Simulation summary

Q: What does DD-r²SCAN give for the point defect Mo_{i} in α-Al2O3 (space group R-3c) (net spin moment: 3 μB for charge +3, 2 μB for charge +2) (remark: the same atoms are lower as another defect; such values missed their lab check)?
A: The Franck–Condon relaxation energy in charge state +3 after a vertical transition from charge state +2 is 1.43 eV, the Huang–Rhys factor in charge state +3, starting from the geometry of charge state +2 is 22, the effective phonon energy ħΩ in charge state +3, along the +3/+2 configuration coordinate is 58 meV, the Franck–Condon relaxation energy in charge state +2 after a vertical transition from charge state +3 is 1.48 eV, the Huang–Rhys factor in charge state +2, starting from the geometry of charge state +3 is 21 and the effective phonon energy ħΩ in charge state +2, along the +3/+2 configuration coordinate is 62 meV.

Task: estimate the r²SCAN ΔSCF result for Mg on Hf's site next to interstitial Li in monoclinic HfO2 (space group P21/c) (charge -1, atom: O with 1 Li at 2.02 Å, 2 Hf at 2.03 to 2.11 Å and 1 Mg at 2.17 Å, 2.0 Å from the defect) (remark: such values missed their lab check).
Answer: oxygen 1s core-electron binding energy minus its value at the same site in the defect-free lattice -0.61 eV, O 1s binding energy minus its site-averaged value in the defect-free lattice -0.85 eV, initial-state contribution to the O 1s core-level shift relative to the same site in the perfect crystal -0.65 eV and final-state contribution to the O 1s core-level shift relative to the same site in the perfect crystal 0.04 eV

Task: estimate the HSE result for the H_{i}–O_{N} pair in cubic BN (charge +1, spin 1/2, about C3v symmetry, nucleus: H with 1 O at 1.14 Å and 1 B at 1.22 Å, part of the defect and with the most spin) (remark: this charge is never the stable one).
Answer: weakest principal component of the ¹H hyperfine interaction 378 MHz, ¹H principal hyperfine coupling constant (intermediate in magnitude) 378 MHz and ¹H A-tensor principal component of greatest magnitude 537 MHz

Task: estimate the transition-state theory on HSE06-D3(BJ)//r²SCAN+rVV10 with a ωB97M-V cluster correction result for the etch step (*O)2SiF2 + HCl(g) → (*O)SiClF2 + *OH (HCl breaking the Si-O back bond; once the site has reacted with 2 HF) on α-quartz SiO2(0001) (bare, siloxane-bridged surface, no silanols) (1.44 nm² slab model) (remark: r2SCAN+rVV10 missed its lab check on barriers).
Answer: log10 of the reaction rate per free site in s⁻¹ from the gas phase at 1 Torr and 25 °C -17.0, log10 of the reaction rate per free site in s⁻¹ from the gas phase at 1 Torr and 250 °C -8.8, log10 of the reaction rate per free site in s⁻¹ from the gas phase at 1 Torr and 600 °C -4.3, log10 of the forward rate constant (s⁻¹) at 25 °C, starting from the adsorbed reactant -11.4 and log10 of the forward rate constant (s⁻¹) at 250 °C, starting from the adsorbed reactant -1.8

Q: What does r²SCAN+rVV10//rev-vdW-DF2 give for the reaction Al(CH3)3* → Al(CH3)2* + CH3* on Al-terminated γ-TiAl(110) precovered with 6.6 I per nm² (lateral cell area: 1.37 nm²) (remark: the same calculation in rev-vdW-DF2 missed its lab check on clean surfaces' barriers; the surface itself rearranges; the saddle has no imaginary mode on a rigid slab; the layer rearranges into a higher form than its reference, and a lower one may exist; may include a further rebuilding of the surface; getting through the layer probably has a higher barrier; the slab's lower magnetic state isn't used)?
A: The E_a from the adsorbed reactant is 1.48 eV.

Task: estimate the r²SCAN+rVV10 result for a Si atom (in C4H13N2Si; bonded to H and 2 N, and to O of the surface) of the adsorbed product of the step O-H* + SiH(NMe2)3 → O-SiH(NMe2)2* + HNMe2 on wurtzite ZnO(10-10) hydroxylated to 3.0 terminal and 3.0 bridging OH plus 3.0 adsorbed H2O per nm² (coverage 0.75 × 10¹⁴ cm⁻²) (remark: the product may have lower forms).
Answer: Si-H bond distance 1.49 Å, smallest bond length d(Si–N) 1.71 Å, longest Si-N bond distance 1.76 Å, r(Si_ads–O_surf) 1.61 Å and Δz above the uppermost heavy atom of the adsorbate-free surface 1.5 Å

Q: What does optB88-vdW//rev-vdW-DF2 give for the reaction AlH(CH3)2* → AlH(CH3)* + CH3* on Al-terminated RuAl(100) precovered with 13.0 F per nm² (1.07 nm² cell) (remark: the same calculation in rev-vdW-DF2 missed its lab check on clean surfaces' barriers; the barrier may be too high, as the path starts above the reactants' lowest state; the saddle has no imaginary mode on a rigid slab; the surface itself rearranges; the layer rearranges into a higher form than its reference, and a lower one may exist; the saddle is mainly another motion than the bond's breaking; it binds differently on the clean surface)?
A: The TS energy shift, covered minus clean surface, gas-referenced is 0.75 eV.

Task: estimate the r²SCAN on HSE06 geometries result for Ge on Al's site next to O on N's site in wurtzite AlN (space group P63mc) (charge -1, spin 1/2, about C1 symmetry, nucleus: Ge with 2 N at 1.98 to 2.02 Å, part of the defect and with the most spin) (remark: this charge is never the stable one; the isotropic part lacks core polarization).
Answer: isotropic component of the germanium-73 hyperfine tensor 17.0 MHz and ⁷³Ge dipolar hyperfine constant T (A∥ = a_iso + 2T) -19.8 MHz

Task: estimate the HSE06 on r²SCAN geometries result for an O atom (bonded to 3 Ga and 1 Zn; 3.84 Å from the defect) at an O vacancy (charge +2; the missing O was bonded to 2 Ga and 1 Zn; nearest metals Zn at 1.8 Å, Ga at 2.0 Å, Ga at 2.4 Å, Ga at 3.0 Å and Zn at 3.2 Å) in amorphous Ga-Zn-O with Ga:Zn = 1:1 (remark: such values missed their lab check; a learned potential made the glass; the sign means little, as η is near 1).
Answer: electric quadrupole coupling constant C_Q of the O-17 nucleus 2.51 MHz

Task: estimate the HSE06 ΔSCF on r²SCAN geometries result for a Ga atom (with a share of the trapped electrons; neighbours O at 1.85, 1.89 and 1.96 Å; nearest metal In at 2.63 Å; 1.43 Å from the defect) at an O vacancy (charge 0; the missing O was bonded to 1 In and 2 Ga; nearest metals Ga at 1.4 Å, In at 1.9 Å, Ga at 2.2 Å, In at 3.6 Å and Ga at 3.7 Å) in amorphous In-Ga oxide (In:Ga = 1:1) (remark: not checked against measurements; a learned potential made the glass).
Answer: core-electron binding energy shift ΔCEBE of Ga 2p from the Ga mean in the defect-free film -0.35 eV

Task: estimate the RPBE//rev-vdW-DF2 result for the conversion of surface-bound SiH4 to surface-bound SiH3 and one H adatom on Mo(110) with acac preadsorbed at an areal density of 2.3 nm⁻² (1.75 nm² cell, acac: acetylacetonate) (remark: the layer has a lower arrangement that the search missed; no saddle, as the path falls straight to the products).
Answer: maximum of the proposed path's energy profile (separately adsorbed products set to zero) 0.25 eV and maximum energy along the proposed reaction path, relative to the gas-phase reactant -1.23 eV

Q: What does r²SCAN+rVV10 give for the reaction B(CH3)3(g) → B(CH3)2* + CH3* (dissociative adsorption) at the two atoms of one dimer (bare Si and bare Si) on otherwise chlorine-terminated Si(001)-2×1 surface (lateral cell size 2.36 nm²) (remark: not checked against measurements)?
A: The pre-reaction adsorption energy (negative = energetically favorable) is -0.38 eV and the E_rxn of the product vs. separated reactants is -2.29 eV.

Task: estimate the r²SCAN on HSE06 geometries result for the point defect Ir_{i} in beta-Si3N4 (charge 0, spin 1/2, about C1 symmetry, nucleus: N with 3 Si at 1.75 Å, 2.76 Å from the atom with the most spin) (remark: in a test radical the isotropic part was over 25% off the all-electron value).
Answer: isotropic hyperfine parameter A_iso of ¹⁴N 8.54 MHz and nitrogen-14 anisotropic hyperfine parameter (A∥ − a)/2 2.02 MHz

Task: estimate the r²SCAN+rVV10 result for one CO molecule in As2Se3 glass (one amorphous cell, at the diffusion path's bottleneck, nearest atom 2.23 Å from its center in the gas-free matrix, minimum penetrant–matrix distance C–Se 3.00 Å) (remark: a learned potential made the glass; a lower path may be missing).
Answer: hop distance over the barrier 3.1 Å, maximum displacement of any glass atom between the initial and final states of the hop 0.9 Å, diffusion barrier of that individual hop from its less stable site, with coarser settings 0.07 eV and migration energy E_m for that individual jump from its deeper side, computed with coarser settings 0.25 eV

Task: estimate the rev-vdW-DF2 result for solid Sn(C7H5O2)2(Me)2 (C7H5O2 has SMILES O=c1cccccc1[O-]) (molecular solid crystallizing in P21/c, primitive cell containing 4 formula units) (remark: this method missed its lab check on differences between like compounds).
Answer: vibrational zero-point energy of the vapour relative to the solid -4.7 kJ mol⁻¹

Task: estimate the PW6B95-D3(BJ)//ωB97X-D3(BJ) result for the gas-phase ligand exchange Ga(C2H5)3 + In(CH3)3 → Ga(C2H5)2(CH3) + In(C2H5)(CH3)2 (remark: not checked against measurements).
Answer: enthalpy change of the reaction at 298 K 0.5 kJ mol⁻¹

Q: What does r²SCAN+rVV10 give for SiH3(NMe2) adsorbed on Ge(111), with one Cl on each top Ge atom (molecular adsorption, coverage 0.80 nm⁻²)?
A: The surface distortion energy is 0.00 eV, the deformation energy of the adsorbate is 0.00 eV, the interaction term of the adsorption energy, with adsorbate and surface in their deformed geometries is -0.37 eV and the E_ads,nl (nonlocal dispersion part of the adsorption energy) is -0.22 eV.

Q: What does GGA-PBEsol give for a 6-atom Bi cluster on the bare ZrN(100) surface (lowest-energy structure found, unreacted with the surface) (remark: the same calculation in r2SCAN+rVV10 missed its lab check; the flat form isn't level)?
A: The E_b/n relative to isolated adatoms (positive = attractive) is -0.03 eV, the energy released per atom on forming the adsorbed cluster from free gas-phase atoms (positive if exothermic) is 3.06 eV, the E_frag (4 + 2 atoms, fragments adsorbed) is 0.31 eV and the E_frag (3 + 3 atoms, fragments adsorbed) is 0.18 eV.

Task: estimate the RPBE//rev-vdW-DF2 result for RuF5(ads) on H-precovered Ru(0001) with an H areal density of 11.8 × 10^14 cm⁻² (lateral cell area: 1.02 nm²) (remark: the same calculation in rev-vdW-DF2 missed its lab check on clean surfaces).
Answer: ΔE_ads (negative for stable adsorption) -1.28 eV and change in adsorption energy relative to the clean surface (positive = weaker binding) 1.54 eV

Q: What does r²SCAN give for substitutional P on the S site at the Zn-core 30° Shockley partial in ZnS (space group F-43m) (Burgers vector 1/6⟨112⟩, line along ⟨110⟩, glide plane (111), core structure: glide set, unreconstructed, one defect per 15.2 Å of line)?
A: The d_min(P–X) in bulk, X = any neighboring atom, charge state -1 is 2.26 Å and the Löwdin partial charge of P in the bulk for the -1 charge state is -1.49 e.

Task: estimate the LDA result for (Be, Hf)-codoped w-GaN with Be on 12.5% and Hf on 12.5% of cation sites (zero stress, single Ga36Be6Hf6N48 SQS, homogeneous polarization switching via the nonpolar h-BN-like phase) (remark: the same calculation in r2SCAN+rVV10 missed its lab check; real films switch at far lower fields).
Answer: intrinsic coercive field for forward switching, from the steepest slope of the energy path 27.2 MV/cm and intrinsic switching field from the maximum slope of the energy path, backward 27.1 MV/cm

Q: What does GGA-PBEsol give for N-substituted t-phase HfO2 (space group P42/nmc), 3.12% of anion sites N, 1.56% of O sites vacant for charge compensation (in-plane lattice fixed to that of the (001)-oriented polar phase under 0% biaxial strain, own lowest-energy orientation, Hf32O61N2 supercell) (remark: not checked against measurements; the tetragonal cell is distorted, and is tetragonal only on average)?
A: The average high-frequency dielectric constant ε_∞ is 5.22.

Task: estimate the r²SCAN on r²SCAN+rVV10 geometries result for a free-standing (101) film of 8 cation layers cut from polar orthorhombic (Pca21) Hf0.5Zr0.5O2 (polar axis c, Hf and Zr in alternate planes, at -3% biaxial strain, bare) (remark: not checked against measurements).
Answer: energy of the bulk counterpart under the same strain above the strain-free bulk P21/c phase 145.3 meV per cation

Q: What does r²SCAN+rVV10//rev-vdW-DF2 give for the reaction Ir(acac)3* → Ir(CH3C(O)CC(CH3)O)(acac)2* + H* on Ir(211) precovered with 2.2 B per nm² (1.82 nm² cell, acac: acetylacetonate) (remark: the same calculation in rev-vdW-DF2 missed its lab check on clean surfaces' barriers)?
A: The E_a from the adsorbed reactant is 1.13 eV and the E_a,app (from the gas-phase reactant) is -2.59 eV.

Q: What does PBEsol (partly with r²SCAN force constants) + T-matrix give for the point defect Ni_{i} in wurtzite GaN (defect charge +2, spin magnetic moment 2 μ_B) (remark: not checked against measurements; the defect's scattering is probably a little low; a charged defect's resonance can depend on the cell's size; leaves out scattering by the defect's spin or reorientation)?
A: The lowest phonon scattering resonance frequency (sharp or broad) from phase-shift analysis is 2.8 THz.

Task: estimate the LAK on r²SCAN geometries result for an O atom (bonded to 2 In, 1 Ga and 1 Zn; 2.76 Å from the defect) at an O vacancy (charge 0; the missing O was bonded to 1 In and 2 Ga; nearest metals Ga at 1.1 Å, Ga at 1.7 Å, In at 2.6 Å, In at 3.0 Å and Zn at 3.3 Å) in a-In–Ga–Zn–O with cation ratio In:Ga:Zn = 2:1:1 (remark: such values missed their lab check; a learned potential made the glass; the sign means little, as η is near 1).
Answer: electric quadrupole coupling constant C_Q of the O-17 nucleus -3.11 MHz

Q: What does a mean-field microkinetic model on r²SCAN+rVV10//rev-vdW-DF2 (worse than guessing on published processes) give for Co deposition on an Co(0001) substrate by thermal ALD with sequential exposures to CoCl2 and then Si2H6 (doses: 10 Pa for 2 s then 100 Pa for 10 s, with 5 s purges) (remark: this model missed its lab check; growth may be false or begin too cold, as the functionals may put it too far downhill; some by-products' volatility is assumed; self-limited growth)?
A: The net Co atom uptake per ALD cycle at 200 °C is 20 atoms/nm², the net Co atom uptake per ALD cycle at 300 °C is 19 atoms/nm² and the net Co atom uptake per ALD cycle at 400 °C is 20 atoms/nm².

Task: estimate the HISS result for Be on Si's site next to Mg on Si's site in 4H-SiC (space group P63mc) (on the hexagonal site of Si and the hexagonal site of Si, net spin 2 μB at charge 0 and 1 μB at charge -1, in a metastable form at charge -1) (remark: the spin is unsure; such values missed their lab check).
Answer: vertical emission energy for radiative electron capture at charge state 0 2.31 eV, E_abs for electron photoemission to the conduction band from q = -1 (vertical) 3.15 eV, vertical transition energy for radiative hole capture, initial charge state -1 0.53 eV and vertical valence-band-to-defect transition energy, initial charge 0 1.37 eV

Q: What does r²SCAN give for a Ga atom (bonded to 5 O at 1.88 to 2.09 Å) in a-In–Ga–Zn–O with cation ratio In:Ga:Zn = 1:4:1 (sample 7, generated by quenching, no defect introduced) (remark: such values missed their lab check; a learned potential made the glass)?
A: The ⁷¹Ga NMR quadrupolar coupling parameter C_Q is -23.5 MHz and the electric-field-gradient (EFG) asymmetry η is 0.59.

Q: What does RPBE + transition-state theory with r²SCAN vibrations give for Si on Mo's site paired with one Mo vacancy in MoSi2 (space group I4/mmm) (remark: the same calculation in r2SCAN missed its lab check on diffusion in compounds; a lower path may exist)?
A: The log10 D_defect (cm²/s) at 300 °C, in-plane (⊥ c) is -35.3.

Task: estimate the r²SCAN result for a Zn atom (neighbours O at 1.92, 2.09 and 2.13 Å; H at 1.54 Å; nearest metal Zn at 3.04 Å; 1.54 Å from the defect) at an O vacancy with one H 3.6 Å away (charge -1; as H on metal; the missing O was bonded to 1 In, 2 Ga and 1 Zn; the metals nearest to the vacant site are Ga at 1.3 Å, In at 1.7 Å, Zn at 2.7 Å, Ga at 3.1 Å and Zn at 3.3 Å) in amorphous In-Ga-Zn oxide (In:Ga:Zn = 2:1:3) (remark: such values missed their lab check; a learned potential made the glass; metals trap two of the electrons, and in HSE06 such forms are almost never as stable as charge +1).
Answer: ⁶⁷Zn quadrupole coupling constant (C_Q) -37.9 MHz and electric-field-gradient (EFG) asymmetry η 0.31

Q: What does r²SCAN+rVV10 give for W(110) slab, initially bare, with Br surface coverage of 7.1 atoms per square nanometre (A = 0.85 nm² per surface cell) (remark: from a provisional projection)?
A: The average ICOHP of the Br-W bonds for added Br coordinated to 3 W is -1.89 eV and the mean ICOBI per Br–W bond, added Br with 3 W neighbors is 0.30.